Q: What does DFT-PBEsol give for MgNd2Cu2 [P4/mbm] (-2.4% biaxial strain in the (001) plane, other dimensions held)?
A: The ⟨d_NN⟩ is 2.761 Å, the shortest Nd nearest-neighbour distance is 2.893 Å and the first-shell Nd bond distance (max.) is 2.939 Å.

Q: What does DFT-PBE give for rhombohedral HfAlC2 [R-3m] ((0001)-plane biaxial strain: +2%, cell clamped out of plane)?
A: The ⟨d_NN⟩ is 2.268 Å, the shortest Al nearest-neighbour distance is 2.257 Å and the first-shell Al bond distance (max.) is 2.257 Å.

Q: What does DFT-PBE give for trigonal Mo3RuPt2Si3 [P3m1] (same cell size and shape as Mo3RuNi2Si3)?
A: The ⟨d_NN⟩ is 2.420 Å and the mean Pt-site bond distance (CN = 8) is 2.493 Å.

Q: What does DFT-PBE give for orthorhombic Hf2CoPt3Si4 [C222] (same cell size and shape as Hf2CoNi3Si4)?
A: The ⟨d_NN⟩ is 2.335 Å and the mean Pt-site bond distance (CN = 4) is 2.350 Å.

Task: estimate the DFT-r2SCAN result for monoclinic WMo5 [C2/m] ((100)-plane biaxial strain: +3%, cell clamped out of plane).
Answer: ⟨d_NN⟩ 2.742 Å, shortest W nearest-neighbour distance 2.746 Å and first-shell W bond distance (max.) 2.815 Å

Task: estimate the DFT-PBE result for Hf3GeO8 [Pmm2] (on the lattice of Hf3ZrO8).
Answer: ⟨d_NN⟩ 1.976 Å and mean Ge-site bond distance (CN = 4) 1.927 Å

Task: estimate the DFT-PBE result for tetragonal YScIn2N4 [I4/mmm] ([001]–[100] shear strain: +1.5%).
Answer: ⟨d_NN⟩ 2.326 Å, shortest Sc nearest-neighbour distance 2.268 Å and first-shell Sc bond distance (max.) 2.364 Å

Task: estimate the DFT-PBE result for a two-dimensional structure of ordered InSe0.75S0.25 (+2% equibiaxial in-plane strain).
Answer: ⟨d_NN⟩ 2.654 Å, thickness between the outermost atoms 5.342 Å, shortest Se nearest-neighbour distance 2.690 Å and first-shell Se bond distance (max.) 2.710 Å

Task: estimate the DFT-PBE result for rutile SnO2 [P42/mnm] (ε = +1.5% along [001], all other strain components zero).
Answer: ⟨d_NN⟩ 2.098 Å, shortest O nearest-neighbour distance 2.098 Å and first-shell O bond distance (max.) 2.109 Å

Q: What does DFT-PBE give for orthorhombic Na4Au2SbAs [Amm2] ((100)-plane biaxial strain: +1.5%, cell clamped out of plane)?
A: The ⟨d_NN⟩ is 2.854 Å, the shortest Au nearest-neighbour distance is 2.532 Å and the first-shell Au bond distance (max.) is 2.991 Å.

Task: estimate the DFT-PBE result for rhombohedral NaAgClBr [R3m] ((0001)-plane biaxial strain: +3%, cell clamped out of plane).
Answer: ⟨d_NN⟩ 2.874 Å, shortest Br nearest-neighbour distance 2.881 Å and first-shell Br bond distance (max.) 3.135 Å

Task: estimate the DFT-PBE result for monoclinic InPS3 [C2/m] (same cell size and shape as AgPS3).
Answer: ⟨d_NN⟩ 2.251 Å and mean In-site bond distance (CN = 4) 3.183 Å

Task: estimate the DFT-PBEsol result for tetragonal HfVN2 [P4/mmm] (same cell size and shape as HfNbN2).
Answer: ⟨d_NN⟩ 2.217 Å and mean V-site bond distance (CN = 6) 2.218 Å

Task: estimate the DFT-PBE result for tetragonal CsAgO [I4/mmm] ((001)-plane biaxial strain: +2%, cell clamped out of plane).
Answer: ⟨d_NN⟩ 2.424 Å, shortest O nearest-neighbour distance 2.079 Å and first-shell O bond distance (max.) 2.079 Å

Q: What does DFT-PBE give for a two-dimensional structure of YInTe2Cl2 (+2.4% equibiaxial in-plane strain)?
A: The ⟨d_NN⟩ is 2.695 Å, the thickness between the outermost atoms is 3.435 Å, the shortest Y nearest-neighbour distance is 2.671 Å and the first-shell Y bond distance (max.) is 3.196 Å.

Task: estimate the DFT-PBE result for GeInSbTe4 [I-4m2] (on the lattice of GeBiSbTe4).
Answer: ⟨d_NN⟩ 2.988 Å and mean In-site bond distance (CN = 6) 3.048 Å

Q: What does DFT (LDA) give for cubic IrAl [Pm-3m] (same cell size and shape as NiAl)?
A: The ⟨d_NN⟩ is 2.457 Å and the mean Ir-site bond distance (CN = 8) is 2.457 Å.

Q: What does DFT-PBEsol give for hexagonal Nb6AlSiC4 [P-6m2] ([11-20]–[1-100] shear strain: +4.5%)?
A: The ⟨d_NN⟩ is 2.265 Å, the shortest C nearest-neighbour distance is 2.145 Å and the first-shell C bond distance (max.) is 2.243 Å.

Q: What does DFT-PBEsol give for Sc2AgCu [P4mm] (on the lattice of Ti2AgCu)?
A: The ⟨d_NN⟩ is 2.631 Å and the mean Sc-site bond distance (CN = 14) is 2.921 Å.

Task: estimate the DFT-PBE result for a two-dimensional structure of TaRhTe4.
Answer: ⟨d_NN⟩ 2.704 Å, thickness between the outermost atoms 4.011 Å, a-axis length 3.778 Å, length of lattice vector b 12.65 Å and mean Rh-site bond distance (CN = 8) 2.802 Å

Task: estimate the rev-vdW-DF2 result for monoclinic WMo3S4Se4 [Pm] ((001)-plane biaxial strain: +2%, cell clamped out of plane).
Answer: ⟨d_NN⟩ 2.469 Å, shortest S nearest-neighbour distance 2.425 Å and first-shell S bond distance (max.) 2.441 Å

Q: What does PBE+D3(BJ) give for hexagonal TlGaSeTe [P-6m2] (ε = -2.25% along [1-100], all other strain components zero)?
A: The ⟨d_NN⟩ is 2.675 Å, the shortest Se nearest-neighbour distance is 2.545 Å and the first-shell Se bond distance (max.) is 2.565 Å.

Task: estimate the DFT-PBE result for monoclinic ordered NiGe0.25Si0.75 [Pm] (ε = +1.6% along [001], all other strain components zero).
Answer: ⟨d_NN⟩ 2.311 Å, shortest Si nearest-neighbour distance 2.286 Å and first-shell Si bond distance (max.) 2.760 Å

Task: estimate the PBE+D3(BJ) result for ScNbSb2Cl2 [P-6m2] (on the lattice of ScNbAs2Cl2).
Answer: ⟨d_NN⟩ 2.744 Å and mean Sb-site bond distance (CN = 9) 3.087 Å

Task: estimate the DFT-r2SCAN result for cubic PbTiO3 [Pm-3m] (same cell size and shape as PbZrO3).
Answer: ⟨d_NN⟩ 2.252 Å and mean Ti-site bond distance (CN = 6) 2.080 Å

Task: estimate the DFT-PBE result for orthorhombic Pb3SSe2 [Immm] ((001)-plane biaxial strain: +2.4%, cell clamped out of plane).
Answer: ⟨d_NN⟩ 3.089 Å, shortest S nearest-neighbour distance 3.053 Å and first-shell S bond distance (max.) 3.152 Å

Task: estimate the DFT-PBEsol result for tetragonal YPd3Ge [P4mm] ((001)-plane biaxial strain: +3%, cell clamped out of plane).
Answer: ⟨d_NN⟩ 2.536 Å, shortest Y nearest-neighbour distance 2.976 Å and first-shell Y bond distance (max.) 3.743 Å

Task: estimate the DFT-PBE result for a sheet of SnCuO2 (+1.2% uniaxial strain in its plane, at right angles to a shortest lattice vector).
Answer: ⟨d_NN⟩ 2.030 Å, thickness between the outermost atoms 1.530 Å, shortest O nearest-neighbour distance 1.947 Å, first-shell O bond distance (max.) 1.975 Å and in-plane transverse strain -0.575 %

Task: estimate the DFT-PBEsol result for MgZnSc4Se8 [F-43m] (-3% biaxial strain in the (001) plane, other dimensions held).
Answer: ⟨d_NN⟩ 2.489 Å, shortest Zn nearest-neighbour distance 2.405 Å and first-shell Zn bond distance (max.) 2.405 Å

Task: estimate the PBE+D3(BJ) result for trigonal SnPtS3Se [P3m1] ((0001)-plane biaxial strain: -2.4%, cell clamped out of plane).
Answer: ⟨d_NN⟩ 2.488 Å, shortest S nearest-neighbour distance 2.387 Å and first-shell S bond distance (max.) 2.557 Å

Q: What does DFT-PBE give for PtNiGe2 [Pmn21] (+3% uniaxial strain along [001], other dimensions held)?
A: The ⟨d_NN⟩ is 2.471 Å, the shortest Ge nearest-neighbour distance is 2.455 Å and the first-shell Ge bond distance (max.) is 2.712 Å.

Task: estimate the DFT-PBE result for goethite (HFeO2) (ε = +1.5% along [100], all other strain components zero).
Answer: ⟨d_NN⟩ 1.437 Å, shortest Fe nearest-neighbour distance 1.888 Å and first-shell Fe bond distance (max.) 2.192 Å